[MACE-MPA-0 (machine-learned potential)] ScInGaAlO6 (space group Cm) (remark: doubtful: the cell and its end members may not have kept one structure): E_mix (ref. ScGa2AlO6 and ScIn2AlO6, both Cm) = 35.79 meV atom⁻¹